Computed values

At the DFT (LDA) level, rhombohedral PtMnCl6 (space group No. 148) shows a net magnetization of 0.00 μB/atom.

According to rev-vdW-DF2+U, orthorhombic copper metasilicate (CuSiO3) (space group No. 51) (remark: not the ground state) has a net magnetization of 0.20 μB/atom.

According to DFT (r2SCAN), TiWCN (space group Amm2) has a net magnetization of 0.20 μB/atom.

According to BLYP, orthorhombic PdPt4Cr (space group No. 47) has a net magnetization of 0.34 μB/atom.

According to hybrid DFT (HSE06), Cu3Au-type Ni3Mn (+2% uniaxial strain along [001], other dimensions held) has a net magnetization of 1.47 μB/atom. When unstrained Ni3Mn (Cu3Au(L1_2) type, ordered, Pm-3m) is measured, the saturation moment per atom is 1.1 μB (extrapolated to 0 K, highest reported value).

According to DFT (r2SCAN), CrGa2S4 (space group P-3m1) has a net magnetization of 0.56 μB/atom.

At the DFT (r2SCAN) level, A-gadolinium oxide (-1.2% biaxial strain in the (10-10) plane) shows a net magnetization of 2.80 μB/atom.

According to DFT-PBEsol, TiVCo2Bi2 (space group P-4m2) (on the lattice of TiVCo2Sb2) has a net magnetization of 0.17 μB/atom.

At the HSEsol level, rhombohedral SnNiF6 (space group No. 148) (at 10 GPa) shows a net magnetization of 0.25 μB/atom.

According to BLYP+U, anti-ThCr2Si2-type BiGd2O2 has a net magnetization of 2.80 μB/atom.

At the PBEsol+U level, wolframite-type nickel molybdate (space group No. 13) (remark: not the ground state) shows a net magnetization of 0.33 μB/atom.

At the WC level, Mn2Ge (space group P63/mmc) (-0.5% biaxial strain in the (0001) plane) shows a net magnetization of 1.74 μB/atom.